| formula | symmetry | method | result |
|---|---|---|---|
| lanthanum silver oxysulfide | P4bm, tetragonal | r²SCAN | ΔE(VB1–VB2) 0.00 eV |
| FrNiP3O9 | R32, rhombohedral | r2SCAN+U | closest P–O contact distance 1.48 angstrom; closest Ni–O contact distance 2.05 angstrom; closest Fr–O contact distance 3.08 angstrom |